| formula | space group | functional | result |
|---|---|---|---|
| AgTaWO6 | P-31c | r2SCAN shifted to the HSE06 gap | long-wavelength refractive index 2.26; ε$_∞$ 5.12; refractive index at 589 nm 2.38; zero-frequency electronic birefringence Δn(0) 0.094; Δn at 589 nm 0.082; ν$_d$ 13 |
| C$_8$H$_6$BrN$_3$O$_2$ | P-1 | r2SCAN+rVV10 shifted to the HSE06 gap | long-wavelength refractive index 1.82; ε$_∞$ 3.33; refractive index at 589 nm 1.88; zero-frequency electronic birefringence Δn(0) 0.552; Δn at 589 nm 0.630; ν$_d$ 19 |
| C13H15NO4Zn | P-1 | r2SCAN+rVV10 shifted to the HSE06 gap | long-wavelength refractive index 1.79; ε$_∞$ 3.22; refractive index at 589 nm 1.87; zero-frequency electronic birefringence Δn(0) 0.356; Δn at 589 nm 0.428; ν$_d$ 12 |
| Ba$_2$MoO$_5$ | P1 | r2SCAN shifted to the HSE06 gap | long-wavelength refractive index 1.89; ε$_∞$ 3.58; refractive index at 589 nm 1.94; zero-frequency electronic birefringence Δn(0) 0.067; Δn at 589 nm 0.077; ν$_d$ 27 |
| Sr8Cr3RuO16 | I422 | r2SCAN+U shifted to the HSE06 gap | long-wavelength refractive index 2.25; ε$_∞$ 5.06; refractive index at 589 nm 2.54; zero-frequency electronic birefringence Δn(0) 0.097; Δn at 589 nm 0.255; direct-transition absorption onset at α = 1 × 10⁴ cm⁻¹ 2.05 eV |
| Rb$_2$SSe$_2$Tl$_2$ | C2/m | r2SCAN+rVV10 shifted to the HSE06 gap | long-wavelength refractive index 3.58; ε$_∞$ 12.8; zero-frequency electronic birefringence Δn(0) 2.821; Δn at 589 nm 3.359; direct-transition absorption onset at α = 1 × 10⁴ cm⁻¹ 0.65 eV; calculated excess of the optical onset over the energy gap 0.18 eV |
| BeGaAlSe4 | I-4 | r2SCAN shifted to the HSE06 gap | long-wavelength refractive index 2.47; ε$_∞$ 6.12; refractive index at 589 nm 2.61; zero-frequency electronic birefringence Δn(0) 0.003; Δn at 589 nm 0.006; ν$_d$ 14 |
| K$_4$O$_4$Zr | P-1 | r2SCAN shifted to the HSE06 gap | long-wavelength refractive index 1.65; ε$_∞$ 2.73; refractive index at 589 nm 1.68; zero-frequency electronic birefringence Δn(0) 0.013; Δn at 589 nm 0.013; ν$_d$ 38 |